Calculated properties

At the LAK on r2SCAN geometries level, an O atom (bonded to 3 In; 2.28 Å from the defect) at an O vacancy (charge +2; the missing O was bonded to 3 In; nearest metals In at 1.9 Å, In at 2.1 Å, In at 3.0 Å, In at 3.6 Å and In at 3.7 Å) in amorphous In-Zn oxide (In:Zn = 5:1) (remark: such values missed their lab check; a learned potential made the glass; includes a lasting rearrangement of the glass) shows a C_Q (e²qQ/h) of ¹⁷O of 5.13 MHz.
According to PBEsol on r2SCAN+rVV10 geometries, the 7-cation-layer free-standing (0001) slab of hexagonal wurtzite ZnO (P63mc) (2×2 supercell, 2 × (OH⁻ on the +P face, H⁺ on the −P face), 1 Ca_Zn per 36 Å² cell in the outermost +P cation layer) (remark: not checked against measurements) has a solution energy (taking up rock-salt CaO and giving off wurtzite ZnO) of -0.510 eV per Ca.
At the binary-encounter-Bethe (BEB) theory on G0W0 levels//ωB97X-D3(BJ) level, gaseous Se(SiH3)2 (name: bis(silyl)selenium) (remark: not checked against measurements) shows a total cross section for ionization by electron impact at 10 eV of 0.168 Å², a total cross section for ionization by electron impact at 12 eV of 0.837 Å², a total cross section for ionization by electron impact at 15 eV of 2.98 Å², a total cross section for ionization by electron impact at 20 eV of 6.62 Å², a total cross section for ionization by electron impact at 30 eV of 11.2 Å² and a total cross section for ionization by electron impact at 50 eV of 13.7 Å².
At the r2SCAN+rVV10 level, the reaction O-SiMe3* + WF6 → O-WF5* + SiMe3F (inhibitor's displacement; following O-H* + SiMe3(NMe2) → O-SiMe3* + HNMe2; the grafted Si is bonded to one O of the surface) on hydroxyl-covered α-Al<sub>2</sub>O<sub>3</sub>(0001) surface bearing 15.3 bridging OH groups nm⁻² (1.37 nm² simulation cell) shows a ΔE<sub>ZPE</sub> of adsorption, prior to reaction of 0.01 eV.
According to DFT-PBEsol, rock-salt MgO with 2 Hf for Mg and 2 Mg vacancies per 16 formula units (most favorable arrangement found, cell and ions relaxed, space group C2/m, referred to pseudo-cubic axes a ≤ b ≤ c) (remark: not checked against measurements) has a cell length a of 4.170 Å, a unit-cell dimension b of 4.298 Å, a lattice constant c of 4.298 Å, a volume per f.u. of 19.25 Å³ and a maximum lattice angle deviation from 90° of 0.2 deg.
According to r2SCAN+rVV10, lone zirconium atom on a free-standing one-layer 1T-PtS<sub>2</sub> membrane with two S vacancies, one in each face and as near each other as possible (at the saddle point for penetration through the sheet) has a d<sub>⊥</sub> from the sheet mid-plane of 1.41 Å, a Zr Bader charge of 1.81 e, a local magnetic moment on the Zr atom from Hirshfeld partitioning of 0.00 μ_B, a total spin moment of the cell of 0.0 μ_B, a shortest zirconium–platinum distance of 2.44 Å and a shortest zirconium–sulfur distance of 2.92 Å.
According to PBEsol ΔSCF on r2SCAN geometries, an O atom (bonded to 1 W at 1.99 Å and 2 Hf at 2.09 to 2.14 Å; 2.2 Å from the defect's centre; 2.1 Å into the monoclinic HfO2(010) from the electrode's outer plane) at an O vacancy (1.8 Å into the monoclinic HfO2(010) from the electrode's outer plane) in a stack of monoclinic HfO2(010) between W(110) electrodes with 5.6 more O per nm² (remark: atoms' shifts narrowly missed their lab check; one small model of the interface) has an O 1s chemical shift relative to the same atom in the absence of the defect of -0.59 eV, an O 1s binding-energy shift excluding final-state screening, vs. the same atom with no defect of -0.82 eV and a final-state relaxation contribution to the O 1s BE shift vs. the same atom with no defect of 0.23 eV.
According to hybrid DFT (HSE06), an O vacancy near the interface of orthorhombic HfO<sub>2</sub>(100) on amorphous SiO<sub>2</sub> (a-SiO<sub>2</sub> side, 4.6 Å from interface 2, site with 2 Si nearest neighbors) (remark: one site in one model; shallow levels aren't counted) has a stable charge q for E<sub>F</sub> at the VBM of orthorhombic HfO<sub>2</sub> of 2 e and a lowest-energy charge state with the Fermi level at the conduction-band minimum of orthorhombic HfO<sub>2</sub> of 0.00 e.
At the HSE06 on r2SCAN geometries level, zirconium on the silicon site at the undissociated 60° dislocation in Si (Fd-3m) (Burgers vector 1/2⟨110⟩, line along ⟨110⟩, glide plane (111), core structure: glide set, with a 5/7 ring and its core atoms paired along the line, one defect per 15.4 Å of line) (remark: the same calculation in r2SCAN missed its lab check) shows an E<sub>b</sub> to the dislocation (q = 0, E<sub>b</sub> > 0 attractive) of 1.69 eV.
At the LC-ωPBE-D3(BJ)/SMD//B3LYP-D4 level, the aqueous oxidation of the Si-Ge bond of SiH(GeH3)2-GeH3 (a cluster model of SiGe) by peracetic acid with HF (3 further explicit waters, etchant at 1 mol/L, its parts already together, one-step oxidation) (remark: this method missed its lab check; ωB97M-V's barriers for Ge and SiGe are far above those from measured etch rates) shows an effective activation Gibbs energy at 25 °C (maximum rise above the lowest preceding minimum, reactants included) of 142.5 kJ/mol and a log₁₀(k<sub>TST</sub>/s⁻¹) per bond (25 °C, [preassociated etchant] = 1 M) of -12.2.
According to hybrid DFT (HSE06), Ba<sub>Al</sub> in MgAl<sub>2</sub>O<sub>4</sub> spinel (Fd-3m) (remark: a lower state may be missing; not checked against measurements) has an emission FWHM at room temperature for electron capture in charge state 0 of 0.72 eV.
At the PBE0-D3(BJ)/SMD//B3LYP-D4 level, the HCl-assisted oxidation by H<sub>2</sub>O<sub>2</sub> in water of the Si-Ge bond in a SiH<sub>3</sub>-GeH<sub>3</sub> cluster representing SiGe (3 extra waters included explicitly, relative to the preassociated etchant at 1 M, single-step oxidation path) (remark: this method missed its lab check) shows a G(reactant complex) − G(separated reactants) at 25 °C of 27.1 kJ/mol, a relative Gibbs energy of the TS referenced to separated reactants (Si-O forms, Ge-O forms, Si-Ge breaks, O-O breaks, 2 H transfers, 25 °C) of 122.0 kJ/mol and a ΔG<sub>PC</sub> relative to isolated reactants (T = 25 °C) of -394.9 kJ/mol.
At the harmonic transition-state theory on RPBE//rev-vdW-DF2 level, Si<sub>2</sub>H<sub>6</sub>* dissociation into SiH<sub>3</sub>SiH<sub>2</sub>* and H* on the Si-terminated (112) surface of tetragonal WSi<sub>2</sub> with 6.4 preadsorbed Br atoms per nm² (periodic surface cell of 1.24 square nanometres) (remark: the layer has a lower arrangement that the search missed; the saddle has no imaginary mode on a rigid slab; the surface itself rearranges; the saddle is mainly another motion than the bond's breaking) shows a log10 of the probability of reaction per impinging gas molecule at 300 °C, provided the layer does not block it of -22.6.
According to DFT (r2SCAN), an O atom (bonded to 2 Ga and 1 Zn; 3.11 Å from the defect) at an O vacancy (charge 0; the missing O was bonded to 2 Ga and 1 Zn; nearest metals Ga at 1.7 Å, Zn at 1.7 Å, Ga at 2.4 Å, Ga at 3.2 Å and Ga at 3.5 Å) in amorphous oxide of Ga and Zn in the atomic ratio 2:1 (remark: such values missed their lab check; a learned potential made the glass) has a C_Q (e²qQ/h) of ¹⁷O of 6.08 MHz and an asymmetry parameter η of the electric field gradient tensor of 0.41.
At the binary-encounter-Bethe (BEB) theory on G0W0 levels//ωB97X-D3(BJ) level, gaseous SiCl2(CO) (name: carbonyldichlorosilicon) (remark: not checked against measurements) shows a total cross section for ionization by electron impact at 10 eV of 0.0496 Å², a total cross section for ionization by electron impact at 12 eV of 0.481 Å², a total cross section for ionization by electron impact at 15 eV of 2.10 Å², a total cross section for ionization by electron impact at 20 eV of 5.15 Å², a total cross section for ionization by electron impact at 30 eV of 9.40 Å² and a total cross section for ionization by electron impact at 50 eV of 12.6 Å².
According to HSE06 on r2SCAN+rVV10 geometries, antipolar orthorhombic (Pbca) ZrO2 with La on 3.12% of the cation sites and H on 1.56% of the anion sites (stress-free, one quasi-random Zr31LaO63H cell) (remark: not checked against measurements) has a calculated band gap (counting any defect levels) of 5.34 eV.
According to HSE06-D3//r2SCAN+rVV10, adsorbed H<sub>2</sub>O<sub>2</sub> on hydroxylated bixbyite-type In<sub>2</sub>O<sub>3</sub>(111), 3.4 bridging OH/nm² (molecularly adsorbed at 0.56 per nm²) (remark: not checked against measurements) has an adsorbate binding energy E<sub>b</sub> (more negative = stronger binding) of -1.41 eV.
According to rev-vdW-DF2, the band of the Si-O stretch of OH bonded to Si (mixed with the bend of OH bonded to Si; motion of the slab's own bonds; the lower in wavenumber of 2 such; 2 modes per cell) at the reacting site after the step O-H* + HfCp2Me2 → O-Hf(C5H5)2Me* + CH4 on low-cristobalite SiO<sub>2</sub>(101) (single-silanol coverage: 4.9 nm⁻²) (slab model with a cell area of 1.6 nm²) (remark: the product may have lower forms) has a ⟨d⟩ of the stretching bonds of 1.637 Å.
According to RPBE//r2SCAN+rVV10, the ligand transfer F* + Si(CH3)3(OCH3) → OCH3* + SiF(CH3)3, which hands OCH3 to a top Li atom (originally bonded to 5 F) on LiF(100) (1.18 nm² cell) (remark: not checked against measurements; a surface atom is also pulled from its site; the product has a lower form) has an overall reaction energy, separated reactants to separated products of 2.11 eV and a product desorption energy of 0.03 eV.
According to rev-vdW-DF2, SiH<sub>2</sub>Cl adsorbate on RhSi(011) in the MnP structure type (axis setting b < a < c), Si-terminated and precovered with 12.6 Si atoms per nm² (periodic surface cell of 1.58 square nanometres) (remark: this method missed its lab check on clean surfaces; an adsorbed state may be short-lived; the search may have missed a lower arrangement of the layer) has a ΔE<sub>ads</sub> relative to the clean surface (positive = weaker adsorption) of 0.65 eV.
According to r2SCAN with semicore states, an O atom (bonded to 2 Ga and 1 Zn at 1.84 to 1.98 Å) in amorphous InGaZnO_x (In/Ga/Zn molar ratio 1/3/2) (pristine, quenched model 6) (remark: such values missed their lab check; a learned potential made the glass) has a C_Q (e²qQ/h) of ¹⁷O of 4.54 MHz.
According to RPBE on r2SCAN geometries, vacancy-mediated lithium diffusion in Ti<sub>2</sub>AlN (P6<sub>3</sub>/mmc) (substitutional on the Al site, paired with V_Al) (remark: the same calculation in r2SCAN missed its lab check; diffusion in real samples may be far faster) has a Q with thermal equilibrium vacancies (relative to bulk Al) of 3.75 eV.
At the DFT-PBEsol level, wurtzite AlN with Zn on 8.33% of the cation sites and Zr on 8.33% of the cation sites ((0001) film at 0% biaxial strain, one quasi-random Al40Zn4Zr4N48 cell, uniform polarization reversal through the layered hexagonal structure) (remark: not checked against measurements) shows a transition-state energy for polarization switching, relative to the initial polar state of 321.6 meV per formula unit, a relative energy of the reversed state (initial state = 0, dopants not redistributed) of 0.6 meV per formula unit and a spontaneous polarisation along c, taken as half the switched charge of 124.0 μC/cm2.
At the LAK with a full core hole on r2SCAN geometries level, an O atom (neighbours Ga at 1.83 Å (which has 4 O), Ga at 1.86 Å (4 O), Zn at 2.03 Å (4 O)) in amorphous oxide of Ga and Zn in the atomic ratio 1:1 (defect-free, melt-quenched sample 6, broadened by 1 eV, energy scale aligned to the experimental peak of ZnO) (remark: such values missed their lab check; a learned potential made the glass) shows an energy of the 5th of 5 peaks in the oxygen K-edge X-ray absorption spectrum of 547.4 eV.